Relaxed structures from a DFT study of Sc on Ga's site at the threading screw (c-type) dislocation in GaN (P63mc)

They can include metastable forms and reference structures, such as a clean host or a free molecule. Learned potentials proposed many of the starting structures, and made any amorphous part.

The defect in the dipole's cell (Ga335N336Sc, charge -2), relaxed in r2SCAN:
672
Lattice="17.5781 -19.2567 2.5678 20.6375 19.2567 -2.5087 0 0 10.3674" pbc="T T T"
N 15.379 13.305 -1.403
N 16.966 10.537 -1.343
N 23.313 10.564 -1.301
N 24.895 13.33 -1.29
N 20.139 10.553 -1.244
N 18.546 13.315 -1.195
N 21.722 13.324 -1.162
N 20.116 16.085 -0.954
N 23.292 16.094 -0.992
Ga 13.749 8.701 -0.922
Ga 26.519 8.732 -0.879
Ga 15.345 11.457 -0.808
Ga 15.343 5.951 -0.659
Ga 24.92 5.987 -0.666
Ga 16.94 8.705 -0.686
Ga 23.329 8.728 -0.662
Ga 24.925 11.478 -0.729
Ga 20.134 8.718 -0.596
Ga 18.535 11.461 -0.623
Ga 21.731 11.471 -0.597
Ga 16.932 14.214 -0.584
Ga 18.539 5.965 -0.507
Ga 21.731 5.979 -0.506
Ga 20.127 14.214 -0.465
Ga 23.321 14.223 -0.51
N 4.25 3.242 -0.253
Ga 16.952 3.214 -0.324
Ga 20.141 3.226 -0.272
Ga 23.321 3.244 -0.334
Ga 18.516 16.96 -0.25
Ga 21.704 16.966 -0.228
Ga 12.197 0.463 0.025
Ga 15.383 0.468 -0.004
Ga 18.566 0.472 0.01
Ga 21.736 0.485 0.021
Ga 24.878 0.518 0
N 32.862 3.235 0.008
N 7.492 3.232 0.053
N 9.262 0.386 0.233
Ga 2.636 2.288 0.231
Ga 17.007 -2.283 0.327
Ga 23.382 -2.262 0.385
Ga 5.828 2.287 0.35
Ga 34.478 2.268 0.384
N 28.248 -3.166 0.477
Ga 13.825 -2.283 0.485
N 9.05 5.954 0.497
N 31.226 5.964 0.491
Ga 26.561 -2.235 0.613
Sc 31.25 2.048 0.614
N 29.561 3.219 0.698
N 10.619 8.706 0.69
N 29.656 8.733 0.745
Ga 24.979 -5.015 0.782
N 8.947 -3.146 0.778
N 10.736 3.218 0.799
N 7.429 -5.924 0.922
Ga 12.243 -5.022 0.912
Ga 10.634 -2.243 0.94
Ga 9.05 2.385 0.864
Ga 7.394 5.032 0.868
Ga 32.874 5.013 0.854
N 28.056 5.977 0.947
N 12.222 5.947 0.967
N 13.792 8.699 1.034
Ga 10.65 -7.77 1.147
Ga 26.567 -7.781 1.076
N 31.376 -3.153 1.125
Ga 8.985 7.78 1.145
N 26.481 8.737 1.076
N 15.391 11.442 1.145
Ga 28.152 -4.995 1.178
N 24.898 11.499 1.226
N 5.812 -3.164 1.316
Ga 29.702 5.021 1.34
N 15.371 5.922 1.298
N 24.898 5.959 1.289
N 16.964 8.689 1.268
N 23.312 8.723 1.292
N 18.554 11.463 1.33
Ga 29.739 -7.786 1.438
Ga 9.063 -4.984 1.366
N 13.802 3.138 1.438
N 26.476 3.179 1.358
Ga 10.582 5.025 1.385
N 18.55 5.935 1.448
N 21.727 5.95 1.449
N 20.137 8.707 1.357
N 21.725 11.481 1.356
N 16.979 14.222 1.368
N 23.309 14.253 1.444
Ga 7.478 -7.77 1.503
N 34.517 -3.162 1.505
Ga 29.741 -2.174 1.516
Ga 12.163 7.787 1.532
N 20.139 14.237 1.488
N 16.972 3.167 1.633
N 23.324 3.186 1.623
Ga 28.112 7.809 1.557
Ga 13.756 10.537 1.639
Ga 31.326 -5.024 1.667
N 7.163 -0.372 1.664
N 28.242 0.376 1.72
N 20.15 3.18 1.684
Ga 26.522 10.569 1.722
N 18.552 16.995 1.702
N 21.715 17.002 1.726
Ga 5.877 -5.03 1.786
N 4.164 -0.39 1.805
N 32.852 -0.325 1.845
Ga 26.526 5.059 1.829
Ga 15.346 7.783 1.836
Ga 15.368 13.258 1.828
Ga 7.397 -2.253 1.89
N 1.023 -0.408 1.851
N 36.066 -0.407 1.914
Ga 28.117 2.318 1.872
Ga 13.75 5.027 1.867
Ga 24.929 7.813 1.856
Ga 16.95 10.528 1.887
Ga 23.333 10.561 1.929
Ga 24.929 13.32 1.938
N 29.566 -0.236 2.017
N 12.25 0.285 1.981
N 15.413 0.394 1.952
N 18.587 0.419 1.965
N 21.772 0.426 1.978
N 24.974 0.416 1.963
Ga 18.543 7.791 1.997
Ga 21.737 7.806 2.005
Ga 20.14 10.547 1.986
Ga 18.544 13.286 2.032
Ga 32.898 -2.268 2.126
Ga 12.23 2.218 2.054
Ga 16.948 5.042 2.098
Ga 23.335 5.061 2.092
Ga 21.734 13.303 2.067
N 18.617 -16.022 2.25
Ga 4.249 -2.279 2.187
N 2.62 2.352 2.187
Ga 20.143 5.052 2.167
Ga 23.323 16.058 2.235
N 15.418 -16.03 2.306
N 17.017 -2.336 2.282
N 20.208 -2.325 2.265
N 23.411 -2.321 2.345
Ga 8.806 0.346 2.309
Ga 15.38 2.289 2.319
Ga 24.933 2.317 2.295
N 5.803 2.381 2.3
Ga 20.129 16.042 2.274
N 13.838 -2.363 2.437
Ga 18.562 2.301 2.401
Ga 21.748 2.31 2.402
N 34.439 2.355 2.35
N 17.004 -13.287 2.505
N 20.213 -13.283 2.51
N 18.614 -5.07 2.488
N 21.811 -5.062 2.535
N 18.609 -10.547 2.608
N 17.012 -7.811 2.633
N 20.213 -7.806 2.618
N 15.419 -5.081 2.588
N 26.643 -2.341 2.592
Ga 2.601 0.463 2.588
Ga 5.718 0.475 2.583
N 13.795 -13.281 2.661
N 23.424 -13.287 2.688
N 15.405 -10.549 2.688
N 21.815 -10.544 2.683
N 25.008 -5.05 2.737
Ga 17.004 -0.452 2.704
Ga 20.182 -0.444 2.707
Ga 23.371 -0.43 2.736
Ga 34.481 0.454 2.677
Ga 37.654 0.454 2.664
N 31.182 2.448 2.733
Ga 17.025 -16.976 2.802
N 13.813 -7.815 2.8
N 23.412 -7.799 2.754
Ga 13.845 -0.461 2.758
Ga 26.579 -0.426 2.755
Ga 31.39 0.568 2.809
N 8.96 2.271 2.819
N 7.421 5.062 2.821
N 32.846 5.09 2.815
N 12.199 -10.537 2.917
N 25.014 -10.549 2.913
N 12.232 -5.09 2.864
N 10.68 -2.422 2.899
N 26.6 -7.8 3.032
Ga 18.616 -3.2 2.982
Ga 21.802 -3.188 3.017
Ga 4.202 3.213 2.974
Ga 15.417 -14.227 3.128
Ga 18.608 -14.221 3.06
Ga 21.794 -14.22 3.145
N 10.61 -7.77 3.104
N 28.2 -5.068 3.135
Ga 15.444 -3.21 3.071
Ga 10.718 -0.534 3.109
N 9.03 7.77 3.103
Ga 17.016 -11.471 3.24
Ga 20.202 -11.465 3.24
Ga 17.028 -5.96 3.207
Ga 20.208 -5.95 3.184
Ga 25 -3.165 3.189
Ga 32.855 3.216 3.245
Ga 15.431 -8.719 3.346
Ga 18.614 -8.712 3.259
Ga 21.797 -8.706 3.323
Ga 23.39 -5.941 3.31
N 9.01 -4.992 3.326
Ga 7.376 3.18 3.266
N 10.627 4.976 3.346
N 29.626 5.042 3.3
Ga 13.828 -11.468 3.393
Ga 23.384 -11.467 3.4
N 29.786 -7.798 3.394
Ga 13.853 -5.974 3.388
Ga 12.302 -3.239 3.368
Ga 24.974 -8.711 3.535
N 7.433 -7.753 3.46
N 29.92 -2.481 3.456
N 12.205 7.755 3.49
N 28.065 7.802 3.513
Ga 12.238 -8.706 3.576
Ga 26.556 -5.952 3.6
N 31.416 -5.084 3.616
N 13.791 10.528 3.595
Ga 10.649 -11.471 3.69
Ga 10.655 -5.933 3.731
N 5.845 -4.98 3.744
Ga 28.186 -3.238 3.692
Ga 8.979 5.927 3.721
Ga 31.284 5.95 3.713
N 26.487 10.568 3.677
N 7.428 -2.172 3.849
N 27.957 2.261 3.827
N 13.797 4.987 3.824
N 26.458 5.045 3.785
N 15.377 7.765 3.792
N 24.894 7.805 3.81
N 16.968 10.534 3.84
N 15.382 13.296 3.78
Ga 9.063 -8.695 3.908
Ga 28.15 -8.712 3.863
Ga 29.65 3.208 3.912
N 18.553 7.78 3.95
Ga 10.572 8.7 3.918
N 20.141 10.55 3.939
N 23.313 10.563 3.883
N 24.896 13.33 3.894
Ga 29.749 -5.966 4.022
Ga 9.08 -3.165 3.982
N 12.245 2.177 3.999
Ga 10.568 3.141 3.995
N 23.304 5.041 4.045
N 21.725 7.795 3.958
Ga 29.701 8.722 3.972
N 18.552 13.307 3.986
N 21.724 13.323 4.021
Ga 7.478 -5.93 4.15
N 32.995 -2.265 4.07
N 4.255 -2.232 4.143
Ga 29.708 -0.708 4.113
N 16.967 5.013 4.052
N 20.139 5.028 4.12
N 24.869 2.285 4.245
Ga 12.154 5.933 4.194
Ga 28.105 5.975 4.172
N 20.12 16.081 4.23
N 23.294 16.093 4.191
N 15.385 2.247 4.273
Ga 13.749 8.699 4.262
Ga 26.52 8.731 4.304
Ga 31.392 -3.297 4.371
N 18.558 2.266 4.355
N 21.725 2.276 4.356
Ga 15.346 11.451 4.376
Ga 5.896 -3.175 4.541
N 2.646 0.502 4.54
N 5.849 0.536 4.516
Ga 15.343 5.95 4.525
Ga 24.921 5.988 4.518
Ga 16.941 8.702 4.498
Ga 23.329 8.728 4.522
Ga 24.925 11.478 4.455
N 34.501 0.487 4.63
N 37.677 0.493 4.617
Ga 26.503 3.257 4.587
Ga 20.136 8.716 4.587
Ga 18.538 11.456 4.561
Ga 21.732 11.47 4.587
Ga 16.939 14.2 4.598
Ga 34.528 -3.233 4.725
N 13.778 -0.509 4.713
N 16.977 -0.49 4.659
N 20.157 -0.482 4.661
N 23.311 -0.478 4.688
N 26.392 -0.482 4.713
N 31.303 0.365 4.703
Ga 13.743 3.2 4.661
Ga 18.54 5.964 4.677
Ga 21.732 5.979 4.678
Ga 20.129 14.211 4.719
Ga 23.323 14.222 4.674
N 17.007 -16.915 4.759
N 18.6 -3.226 4.936
Ga 7.506 -0.405 4.903
Ga 27.999 0.521 4.92
N 4.248 3.242 4.931
Ga 16.952 3.214 4.86
Ga 20.141 3.226 4.912
Ga 23.322 3.245 4.85
Ga 18.519 16.953 4.932
N 18.605 -14.173 5.014
N 15.395 -3.233 5.027
N 21.804 -3.222 4.974
Ga 4.259 -0.449 5.038
Ga 21.706 16.964 4.955
N 15.406 -14.177 5.083
N 21.801 -14.165 5.099
N 20.213 -5.963 5.138
N 25.014 -3.218 5.149
Ga 1.058 -0.461 5.079
Ga 32.917 -0.522 5.08
Ga 36.088 -0.473 5.139
N 10.464 -0.406 5.09
N 17.007 -11.44 5.193
N 20.209 -11.437 5.193
N 18.611 -8.702 5.212
N 17.007 -5.967 5.161
Ga 12.197 0.463 5.208
Ga 15.383 0.468 5.18
Ga 18.566 0.472 5.193
Ga 21.736 0.485 5.204
Ga 24.877 0.517 5.183
N 7.492 3.231 5.237
N 32.823 3.223 5.209
N 13.806 -11.438 5.348
N 15.406 -8.703 5.3
N 21.815 -8.703 5.277
N 13.797 -5.962 5.344
N 23.418 -5.963 5.267
N 12.168 -3.206 5.33
N 23.41 -11.448 5.354
N 9.262 0.386 5.417
Ga 2.634 2.289 5.414
Ga 15.414 -16.056 5.535
Ga 18.602 -16.049 5.479
N 12.2 -8.699 5.532
N 25.014 -8.717 5.491
Ga 17.007 -2.283 5.511
Ga 20.194 -2.277 5.493
Ga 5.827 2.287 5.534
N 10.606 -11.457 5.648
N 26.616 -5.96 5.559
Ga 23.381 -2.262 5.569
Ga 34.464 2.264 5.571
Ga 17.011 -13.301 5.734
Ga 20.194 -13.295 5.739
N 10.591 -5.934 5.69
Ga 18.611 -5.033 5.718
N 28.241 -3.182 5.652
Ga 13.825 -2.283 5.669
N 9.05 5.953 5.681
N 31.228 5.969 5.673
Ga 18.607 -10.544 5.838
N 28.197 -8.727 5.821
Ga 20.204 -7.786 5.848
Ga 15.426 -5.037 5.818
Ga 21.798 -5.027 5.764
Ga 26.561 -2.237 5.795
Ga 13.831 -13.298 5.886
Ga 23.377 -13.301 5.915
Ga 15.424 -10.545 5.918
Ga 21.793 -10.542 5.912
N 9.02 -8.696 5.864
Ga 17.019 -7.79 5.864
Ga 31.269 2.266 5.884
N 29.588 3.21 5.867
N 10.618 8.704 5.874
N 29.655 8.733 5.929
Ga 13.833 -7.79 6.03
Ga 23.39 -7.785 5.983
N 29.792 -5.956 5.979
Ga 24.978 -5.017 5.965
N 8.947 -3.146 5.961
Ga 9.05 2.385 6.047
N 10.736 3.218 5.983
Ga 32.873 5.026 6.046
Ga 24.978 -10.553 6.141
Ga 12.237 -10.544 6.144
N 7.43 -5.924 6.106
Ga 12.243 -5.021 6.095
Ga 10.634 -2.242 6.123
Ga 7.394 5.032 6.051
N 28.06 5.968 6.127
N 12.222 5.946 6.151
N 13.792 8.696 6.218
Ga 10.65 -7.769 6.33
Ga 26.566 -7.785 6.259
N 31.385 -3.173 6.302
Ga 8.984 7.779 6.329
N 26.483 8.734 6.259
N 15.392 11.436 6.329
Ga 28.147 -5.007 6.361
N 24.899 11.497 6.41
Ga 9.063 -4.984 6.55
N 5.813 -3.164 6.5
N 26.497 3.173 6.543
Ga 29.708 5.025 6.515
N 15.372 5.921 6.481
N 24.902 5.956 6.473
N 16.965 8.686 6.452
N 20.139 8.705 6.541
N 23.313 8.721 6.476
N 18.557 11.457 6.514
N 21.727 11.479 6.54
Ga 29.739 -7.79 6.621
N 13.803 3.137 6.622
Ga 10.582 5.025 6.569
N 18.551 5.933 6.632
N 21.729 5.948 6.632
N 16.986 14.206 6.551
N 23.31 14.252 6.628
Ga 7.478 -7.769 6.687
N 34.532 -3.185 6.68
Ga 29.724 -2.229 6.691
Ga 12.163 7.786 6.716
Ga 28.113 7.804 6.739
N 20.141 14.233 6.672
N 7.163 -0.372 6.848
N 16.973 3.166 6.817
N 23.33 3.184 6.806
Ga 13.756 10.535 6.823
Ga 31.328 -5.037 6.851
N 28.234 0.356 6.895
N 20.152 3.18 6.868
Ga 26.523 10.567 6.905
N 18.553 16.988 6.886
N 21.716 17.001 6.909
Ga 5.877 -5.03 6.97
N 1.027 -0.41 7.034
N 4.165 -0.39 6.989
N 32.911 -0.406 7.031
Ga 28.139 2.296 7.047
Ga 26.53 5.055 7.015
Ga 15.346 7.782 7.02
Ga 24.931 7.81 7.039
Ga 15.37 13.252 7.011
Ga 7.398 -2.253 7.074
N 36.076 -0.415 7.097
N 15.413 0.394 7.136
N 18.587 0.419 7.149
N 24.972 0.414 7.146
Ga 13.75 5.027 7.05
Ga 16.951 10.525 7.071
Ga 23.335 10.559 7.113
Ga 24.93 13.319 7.122
N 29.514 -0.312 7.217
N 12.25 0.285 7.165
N 21.772 0.426 7.161
Ga 12.231 2.218 7.238
Ga 18.544 7.79 7.181
Ga 21.739 7.804 7.189
Ga 20.142 10.544 7.17
Ga 18.549 13.278 7.217
Ga 32.914 -2.317 7.314
Ga 16.948 5.042 7.282
Ga 23.337 5.06 7.276
Ga 21.736 13.301 7.25
N 18.613 -16.021 7.434
Ga 4.25 -2.279 7.371
N 20.207 -2.325 7.449
N 2.622 2.352 7.37
Ga 20.144 5.052 7.35
Ga 23.324 16.057 7.419
N 15.403 -16.026 7.492
N 17.017 -2.336 7.466
N 23.409 -2.322 7.528
Ga 8.807 0.346 7.493
Ga 15.38 2.288 7.503
Ga 24.941 2.316 7.476
N 34.457 2.338 7.53
N 5.804 2.381 7.483
Ga 20.131 16.04 7.458
N 13.838 -2.363 7.62
Ga 18.563 2.301 7.584
Ga 21.751 2.31 7.586
N 17.003 -13.287 7.689
N 20.212 -13.283 7.694
N 18.613 -5.07 7.671
N 21.81 -5.062 7.719
N 13.793 -13.286 7.843
N 18.609 -10.547 7.791
N 17.011 -7.812 7.817
N 20.212 -7.806 7.802
N 15.419 -5.081 7.771
N 26.642 -2.344 7.775
Ga 2.603 0.462 7.771
Ga 5.719 0.475 7.767
Ga 31.362 0.487 7.808
Ga 37.659 0.452 7.847
N 23.424 -13.288 7.872
N 15.404 -10.55 7.872
N 21.814 -10.545 7.867
N 23.411 -7.8 7.938
N 25.006 -5.052 7.921
Ga 13.845 -0.461 7.941
Ga 17.004 -0.452 7.888
Ga 20.182 -0.444 7.891
Ga 23.37 -0.43 7.92
Ga 26.576 -0.428 7.937
Ga 34.487 0.436 7.864
N 31.248 2.391 7.881
Ga 17.018 -16.973 7.984
N 13.813 -7.815 7.983
N 12.232 -5.09 8.047
N 8.96 2.271 8.002
N 7.421 5.062 8.005
N 32.846 5.083 7.997
N 25.013 -10.551 8.097
N 12.2 -10.536 8.101
N 10.68 -2.422 8.083
Ga 18.607 -14.221 8.244
N 26.598 -7.805 8.215
Ga 18.615 -3.2 8.165
Ga 21.802 -3.188 8.201
Ga 4.203 3.213 8.157
Ga 15.417 -14.226 8.313
Ga 21.793 -14.22 8.329
N 10.61 -7.771 8.288
N 28.191 -5.082 8.318
Ga 15.444 -3.21 8.254
Ga 10.718 -0.534 8.293
N 9.031 7.771 8.287
Ga 17.016 -11.471 8.424
Ga 20.201 -11.465 8.424
Ga 18.613 -8.712 8.442
Ga 17.027 -5.96 8.391
Ga 20.208 -5.951 8.368
Ga 24.998 -3.167 8.371
Ga 7.377 3.181 8.45
Ga 32.891 3.202 8.425
Ga 15.43 -8.719 8.53
Ga 21.796 -8.706 8.507
Ga 23.389 -5.942 8.494
N 9.01 -4.992 8.51
N 10.627 4.977 8.53
N 29.622 5.047 8.476
Ga 13.828 -11.469 8.577
Ga 23.383 -11.468 8.584
N 7.433 -7.754 8.644
N 29.784 -7.804 8.578
Ga 13.853 -5.974 8.571
Ga 12.302 -3.239 8.551
N 29.908 -2.539 8.62
Ga 24.972 -8.713 8.719
N 12.205 7.756 8.674
N 28.064 7.803 8.695
Ga 12.239 -8.705 8.76
Ga 26.55 -5.959 8.786
N 31.417 -5.101 8.8
N 13.791 10.531 8.779
Ga 10.649 -11.467 8.876
Ga 10.655 -5.934 8.914
N 5.845 -4.98 8.928
Ga 28.174 -3.254 8.882
Ga 8.98 5.928 8.905
Ga 31.286 5.944 8.901
N 26.486 10.568 8.86
Ga 28.149 -8.715 9.047
N 7.428 -2.172 9.032
N 27.955 2.251 9.004
N 13.797 4.988 9.008
N 26.46 5.042 8.971
N 15.377 7.766 8.976
N 24.894 7.804 8.994
Ga 9.063 -8.695 9.092
Ga 29.617 3.236 9.106
N 18.553 7.781 9.134
N 21.724 7.796 9.141
Ga 10.573 8.701 9.102
Ga 29.747 -5.972 9.204
Ga 9.08 -3.165 9.166
N 12.245 2.177 9.182
Ga 10.568 3.141 9.178
N 16.967 5.014 9.236
N 23.303 5.041 9.229
Ga 29.702 8.721 9.156
Ga 7.478 -5.93 9.333
N 33.006 -2.324 9.255
N 4.255 -2.233 9.326
Ga 29.694 -0.758 9.252
N 20.138 5.029 9.303
N 24.867 2.283 9.427
Ga 12.154 5.933 9.378
Ga 28.101 5.981 9.361
N 15.384 2.247 9.456
N 18.558 2.266 9.538
N 21.724 2.276 9.539
Ga 31.383 -3.314 9.557
Ga 5.897 -3.176 9.725
N 31.299 0.218 9.704
N 2.646 0.501 9.724
N 5.849 0.535 9.7
N 16.977 -0.49 9.842
N 20.157 -0.482 9.845
N 34.49 0.469 9.82
N 37.674 0.489 9.801
Ga 13.743 3.2 9.845
Ga 26.5 3.251 9.77
N 17.013 -16.918 9.941
Ga 34.538 -3.255 9.914
N 13.778 -0.509 9.897
N 23.312 -0.478 9.872
N 26.394 -0.48 9.898
N 18.601 -3.226 10.12
Ga 7.506 -0.405 10.086
Ga 28.014 0.499 10.111
N 18.605 -14.173 10.198
N 15.395 -3.233 10.21
N 21.805 -3.222 10.157
Ga 32.901 -0.567 10.211
Ga 4.258 -0.449 10.222
N 15.405 -14.18 10.269
N 21.801 -14.165 10.282
N 17.007 -5.967 10.345
N 20.213 -5.963 10.322
N 25.015 -3.217 10.332
Ga 1.057 -0.462 10.263
Ga 36.085 -0.479 10.322
N 10.464 -0.406 10.274
N 17.007 -11.441 10.377
N 20.209 -11.437 10.377
N 18.611 -8.703 10.396
N 13.805 -11.44 10.532
N 23.41 -11.447 10.538
N 15.406 -8.704 10.484
N 21.815 -8.703 10.461
N 13.797 -5.963 10.528
N 23.419 -5.962 10.451
N 12.168 -3.206 10.514
Ga 15.423 -16.062 10.716
Ga 18.605 -16.05 10.662
N 12.199 -8.701 10.716
N 25.015 -8.715 10.676
N 26.619 -5.956 10.745
Ga 20.195 -2.277 10.677
N 10.606 -11.461 10.833
Ga 17.011 -13.302 10.918
Ga 20.194 -13.295 10.923
N 10.591 -5.934 10.874
Ga 18.611 -5.034 10.901
Ga 21.798 -5.027 10.948
Ga 18.607 -10.544 11.022
N 9.02 -8.697 11.048
N 28.198 -8.725 11.005
Ga 17.019 -7.791 11.048
Ga 20.204 -7.786 11.032
Ga 15.426 -5.038 11.002
Ga 13.83 -13.3 11.073
Ga 23.377 -13.301 11.099
Ga 15.423 -10.546 11.102
Ga 21.793 -10.542 11.096
Ga 13.832 -7.791 11.214
Ga 23.39 -7.784 11.167
N 29.792 -5.95 11.162
Ga 24.978 -10.552 11.325
Ga 12.237 -10.545 11.328
